[rMS-RPBEl] Al2CuIr (No. 67), lead substituting for iridium (Pb_{Ir}), 1-in-8 replacement (remark: doubtful: it includes the strain energy of another functional's geometry): substitution energy = 6.43 eV
[MACE-MPA-0 (machine-learned potential)] Co4IrZr (No. 216), zinc substituting for cobalt (Zn_{Co}), 1-in-16 replacement: substitution energy = -0.02 eV
[DFT-LDA] InSiTe3 (No. 162), rhodium substituting for indium (Rh_{In}), 1-in-6 replacement (remark: doubtful: it includes the strain energy of another functional's geometry): substitution energy = -0.28 eV
[r²SCAN] Se4Ti5 (No. 87), iron substituting for titanium (Fe_{Ti}) (12-fold site), 1-in-15 replacement: substitution energy = 0.81 eV
[DFT-LDA] WMoSSe3 (Pmm2), Sb substituting for S, 1 in 8 (remark: doubtful: it includes the strain energy of another functional's geometry): substitution energy = 2.52 eV
[optB86b-vdW] CSc5 (No. 166), phosphorus substituting for carbon (P_{C}), 1-in-4 replacement (remark: doubtful: it includes the strain energy of another functional's geometry): substitution energy = -0.52 eV
[SCAN+rVV10] AgInZr6 (No. 200), magnesium substituting for indium (Mg_{In}), 1-in-4 replacement (remark: doubtful: it includes the strain energy of another functional's geometry): substitution energy = 1.79 eV
[DFT-LDA] NTi3Zn (No. 63), carbon substituting for nitrogen (C_{N}), 1-in-6 replacement (remark: doubtful: it includes the strain energy of another functional's geometry): substitution energy = 3.11 eV
[r2SCAN+D3(BJ)] Mo3S4Se4Ta (No. 1), tellurium substituting for selenium (Te_{Se}) (site 3 of 4), 1-in-8 replacement: substitution energy = 0.70 eV
[GGA-PBEsol] Ti6Co5Cu (Immm), Zn substituting for Co (site 2 of 3), 1 in 10 (remark: doubtful: it relaxed to a cell whose proportions differ from the given one's by over 8%): substitution energy = 0.71 eV
[vdW-DF2] Cu2HgSnTe4 (I-42m), Fe substituting for Cu, 1 in 8 (remark: doubtful: it includes the strain energy of another functional's geometry): substitution energy = 0.43 eV
[r2SCAN+D3(BJ)] C5Hf4Nb (No. 166), boron substituting for carbon (B_{C}) (site 3 of 3), 1-in-20 replacement (remark: doubtful: it includes the strain energy of another functional's geometry): substitution energy = 0.58 eV